Simulation summary

At the rev-vdW-DF2//r²SCAN+rVV10 level, WCl5 adsorbed on amorphous Al2O3 with 7.2 F per nm² (coverage 0.90 per nm², intact) (remark: not checked against measurements; partly dissociated, with a bond stretched by over 18%; one small patch, and a learned potential made the glass; the surface is metastable, as it has a lower form; a bond of the surface opens) shows an adsorption energy (negative if bound) of -1.81 eV. At the r²SCAN+rVV10 level, the reaction O-H* + ZrCl4 → O-ZrCl3* + HCl (first ligand exchange) on hydroxylated β-Ga₂O₃(010) with 5.8 terminal and 5.8 bridging OH/nm² (1.37 nm² cell) (remark: this method missed its lab check on barriers; other bonds change too; the path ends above the lowest product, and the step's own rise may be far lower) shows an overall energy barrier including desorption (largest rise from any state to a later one) of 0.98 eV. According to DFT-r2SCAN, an O atom (bonded to 2 Ga and 1 Zn; 2.39 Å from the defect) at an O vacancy with one H 2.2 Å away (charge -1; as H on metal; the missing O was bonded to 2 Ga and 1 Zn; the metals nearest to the vacant site are Ga at 1.4 Å, Ga at 1.6 Å, Zn at 2.4 Å, Ga at 2.7 Å and Zn at 3.1 Å) in gallium zinc oxide (amorphous, 5 Ga per 1 Zn) (remark: not checked against measurements; a learned potential made the glass; metals trap two of the electrons; without the cell's charged background, about 0.2 eV higher per unit of positive charge; with the core hole its sign may differ) has an initial-state O 1s binding energy relative to the average for oxygen in the defect-free film of -0.10 eV and an initial-state O 1s core-level binding energy shift relative to the same atom in the defect-free structure of -0.11 eV. According to DFT-r2SCAN, Si on Zr's site next to interstitial F in monoclinic ZrO2 (P21/c) (charge -1, C1 symmetry, local vibrational mode: the 2nd highest of 4, mainly a stretch of O-Si) has a normalized kinetic energy distribution (KED) weight in the mode for a neighboring O atom 1.59 Å away from the defect's Si of 0.47, a fraction of the mode's kinetic energy localized on the defect's Si atom of 0.38, a normalized kinetic energy distribution (KED) weight in the mode for a neighboring O atom 1.60 Å away from the defect's Si of 0.08 and a fraction of the mode's kinetic energy localized on the defect's F atom of 0.04. According to HSE06 on r²SCAN geometries, an O atom (bonded to 1 In, 1 Ga and 1 Zn; 2.97 Å from the defect) at an O vacancy holding one H (charge +1; as H on metal; the missing O was bonded to 2 In and 2 Zn; nearest metals Zn at 1.9 Å, In at 2.0 Å, Zn at 2.3 Å, In at 2.4 Å and Ga at 3.4 Å) in amorphous InGaZnO4 (cooled at 3 K/ps) (remark: such values missed their lab check; a learned potential made the glass) has a ¹⁷O QCC (C_Q) of 4.55 MHz. According to DFT-r2SCAN, a vacancy of O next to interstitial H in alpha-quartz SiO2 (P3221) (net spin 0 μB at charge +3 and 1 μB at charge +2) (remark: one charge is never the lowest (negative U); the pair isn't bound at some charges; an unsure charge correction; such barriers missed their lab check, and real ones can be far lower) has a ΔEb for hole capture, q = +2 (classical, from potential energy curves along the configuration coordinate) of 0.02 eV. At the rev-vdW-DF2 level, NO adsorbed on Mo(110) precovered with 1.8 CH2CHCHCH2 per nm² (1.12 nm² cell) (remark: the layer rearranges into a lower form than its reference) shows a q_Bader(ads) of -1.44 e, a work function change upon adsorption, ΔΦ of 0.09 eV and a highest harmonic wavenumber of the adsorbate of 673 cm⁻¹. At the ωB97X-D3(BJ) level, the protonolysis reaction TiH₃F(g) + H₂(g) → TiH₄(g) + HF(g) shows a Ti–F bond distance (reacting bond, first reactant) of 1.74 Å, a Mayer bond order (MBO) of the reactive Ti–F bond in the first reactant of 1.00, a first reactant's Hirshfeld charge on titanium of 0.62 e, a length of the reacting H–H bond in the second reactant of 0.76 Å and a Mayer bond order of the reacting H–H bond in the second reactant of 1.00. According to harmonic transition-state theory on r²SCAN+rVV10//rev-vdW-DF2, SiCl₂I₂* dissociation to SiClI₂* + Cl* over Si-terminated HfSi(210) (lattice constants b < c < a) (remark: the same calculation in rev-vdW-DF2 missed its lab check on barriers; it probably has a faster way to split) has a common logarithm of the rate constant of the back reaction in s⁻¹ per site, at 300 °C and unit coverages of -0.5 and a log10 of the reactive sticking probability at 300 °C of 0.0. According to rev-vdW-DF2, the SiCl₃–Cl bond-breaking step SiCl₄* → SiCl₃* + Cl* on Si-terminated t-WSi₂(112) with 4.8 CH₃ nm⁻² preadsorbed (1.24 nm² cell) (remark: this method missed its lab check on clean surfaces' barriers; only an estimate, as no saddle converged) has an activation energy from the adsorbed reactant of 1.66 eV and an apparent activation barrier, referenced to the gas-phase reactant of 1.41 eV. According to DFT-HSE06, N on O's site in amorphous In-Ga-Zn oxide (In:Ga:Zn = 1:2:1) (at an O site originally bonded to Ga at 1.82 Å, Ga at 1.87 Å, In at 2.08 Å) (remark: a learned potential made the glass; not checked against measurements, and a related check on crystals missed; a single hole may be bound too weakly; one site in one model; includes a lasting rearrangement of the glass) has a donor ionization energy (+1/0) of 1.30 eV and a transition level ε(+1/0) measured from the VBM of 1.45 eV. At the r²SCAN+rVV10 level, a C atom (bonded to 2 H, C and Al; one of 3 alike) of intact adsorbed AlEt3 on Si(100)-(2×1), with one F on each dimer atom (coverage 0.85 per nm²) (remark: at best metastable, as a reacted form is lower) shows a C–H bond length of 1.10 Å, a C-C bond distance of 1.53 Å, a C–Al bond length of 1.97 Å and a height above the topmost non-hydrogen atom of the adsorbate-free surface of 2.5 Å. At the ωB97M-V/SMD//B3LYP-D4 with no outer waters level, [VO(NH₂OH)(H₂O)₄]2+ (solvent: water) (distorted octahedral, doublet, ligand bound by 1 O on N, protonated at amine N; ligand, in any protonation state: hydroxylamine) shows an IAO partial charge of V of 1.43 e, a Σq_IAO over the NH₂OH ligand of 0.35 e, a ⟨q_IAO⟩ of the H₂O ligands of 0.18 e, a net charge on the oxo O atom from IAO population analysis of -0.49 e, a partial charge on the most positive H atom from intrinsic atomic orbital analysis of 0.454 e and a net spin population (α − β) on V of 1.14. At the optB88-vdW//rev-vdW-DF2 level, the reaction Cu(hfac)(cod)(g) + 1/2 [AlCl3]2(g) + 10 H2(g) → CuAl(s) + cod(g) + CH3CCH(g) + C2H4(g) + 3 HCl(g) + 2 H2O(g) + 6 HF(g) (cod: 1,5-cyclooctadiene, hfac: hexafluoroacetylacetonate) (remark: this method missed its lab check, putting depositions too far uphill) shows a ΔE_elec of reaction of 1.13 eV, a free energy change of the reaction at 200 °C, 1 bar of each gas of -0.76 eV, a free energy change of the reaction at 300 °C, 1 bar of each gas of -1.37 eV and a free energy change of the reaction at 400 °C, 1 bar of each gas of -1.96 eV. At the HSE06 on r²SCAN geometries level, an In atom (bonded to 6 O at 2.10 to 2.43 Å) in amorphous In-Ga-Zn-O (In:Ga:Zn = 3:2:1) (defect-free, quenched sample 7) (remark: such values missed their lab check, which had only other elements; a learned potential made the glass) shows a ¹¹⁵In quadrupolar coupling constant C_Q of 308 MHz. According to DFT-HSE06, the carbon-carbon pair (C_N–C_N) in 2H-AlN (charge +1, spin 1/2, about Cs symmetry, nucleus: Al with 4 N at 1.88 to 1.90 Å, 4.92 Å from the atom with the most spin, mean of 2 alike) (remark: this charge is never the stable one; the isotropic part lacks core polarization) has an a_iso(²⁷Al) of 4.59 MHz and a ²⁷Al dipolar hyperfine coupling b (A∥ = a_iso + 2b) of 0.68 MHz.